Computed values

Task: estimate the r2SCAN on HSE06 geometries result for the vacancy-W pair (V<sub>O</sub>–W<sub>Hf</sub>) in monoclinic HfO<sub>2</sub> (charge -1, spin 3/2, on the O site with 3 Hf at a mean 2.08 Å, about C1 symmetry).
Answer: total spin population on the Hf atoms 0.27 electrons, total spin population on the O atoms 0.62 electrons and total spin population on the W atoms 2.10 electrons